Calculated properties

Compound & Symmetry & System & Method & Remark & Substitutional energy [eV] \\
\hline
GaZnBa & #194 & Sr-for-Ba substitution (SrBa), 1 in 8 & SevenNet-l3i5 (machine-learned potential) & - & 0.02 \\
Sc6IrTe2 & P31m & Se substituting for Te, 1 in 12 & DFT (LDA) & doubtful: it includes the strain energy of another functional's geometry & -0.52 \\
SnMg$_{2}$SiAs$_{4}$ & #82 & In-for-Mg substitution (InMg) (site 2 of 2), 1 in 10 & PET-MAD-S 1.6+D3(BJ) (machine-learned potential) & - & 0.75 \\
GeBi$_{4}$Te$_{7}$ & #164 & Cl-for-Te substitution (ClTe) (site 2 of 4), 1 in 21 & rVV10 & - & -0.57 \\
indium arsenide (InAs) & - & B-for-In substitution (BIn), 1 in 16 & PET-OMat-S (machine-learned potential) & - & 1.76 \\
Cs$_{2}$RbAlCl$_{6}$ & Fm$\bar{3}$m, cubic & K replacing Rb, site fraction 1/4 & SevenNet-0 (machine-learned potential) & - & -0.10 \\
La3CoBi & R-3m & Al substituting for Co, 1 in 7 & PET-OMat-S (machine-learned potential) & - & 2.02 \\
PdAu4In2 & Cmmm & Cd substituting for In, 1 in 8 & DFT-r2SCAN & - & 0.04 \\
AlZn$_{3}$Ca & #107 & In-for-Zn substitution (InZn) (4-fold site), 1 in 15 & DFT-PBEsol & - & -0.09 \\
Si$_{11}$C & #25 & As-for-Si substitution (AsSi) (site 5 of 7), 1 in 44 & vdW-DF-cx & doubtful: it includes the strain energy of another functional's geometry & 0.05 \\
perovskite lanthanum scandate & - & Cd-for-Sc substitution (CdSc), 1 in 8 & DFT-PBEsol & - & 8.22 \\
Ag$_{2}$GeSeTe$_{2}$ & #8 & Pb-for-Ge substitution (PbGe), 1 in 6 & DFT-PBEsol & - & 0.20 \\
Chevrel-phase Mo$_{3}$Se$_{4}$ & - & Ag-for-Mo substitution (AgMo), 1 in 12 & PET-OMat-S (machine-learned potential) & - & 1.94 \\
GaNb$_{6}$Ti & #38 & Si-for-Ga substitution (SiGa), 1 in 4 & r2SCAN+SOC & doubtful: it includes the strain energy of another functional's geometry & -0.23 \\
Zr$_{6}$NO & #148 & As-for-N substitution (AsN), 1 in 4 & DFT-r2SCAN & - & 2.98 \\
Al$_{7}$Ag$_{5}$Y & #5 & Ga-for-Al substitution (GaAl) (next to 6 Ag, 7 Al and 1 Y), 1 in 14 & DFT-r2SCAN & - & 0.02 \\
Rh$_{9}$La$_{3}$P$_{2}$ & #164 & S-for-P substitution (SP), 1 in 4 & PET-OMat-S (machine-learned potential) & - & 1.13 \\
silver bismuth telluride (AgBiTe$_{2}$) & #166 & P-for-Te substitution (PTe), 1 in 14 & DFT-r2SCAN & - & 1.11 \\
Al$_{2}$YLa & #123 & Cd-for-Al substitution (CdAl), 1 in 16 & DFT-PBEsol & - & 0.13 \\
Sc9ZrAl2 & P4/mmm & Si substituting for Al, 1 in 4 & MACE-MPA-0 (machine-learned potential) & - & -0.39 \\
La4Ti3O12 & R-3 & Mn substituting for Ti (site 2 of 2), 1 in 6 & DFT-HSE06 & doubtful: it includes the strain energy of another functional's geometry & 4.92 \\
Zn$_{3}$CdS$_{2}$Se$_{2}$ & #115 & Te-for-S substitution (TeS), 1 in 8 & PET-OMAD-S (machine-learned potential) & - & 0.94 \\
Al$_{3}$GaAs$_{2}$Sb$_{2}$ & #156 & Hg-for-Ga substitution (HgGa), 1 in 4 & SCAN & doubtful: it includes the strain energy of another functional's geometry & 0.91 \\
Rh$_{2}$FeHf$_{3}$ & #123 & Ni-for-Rh substitution (NiRh), 1 in 8 & DFT-PBEsol & - & 0.86 \\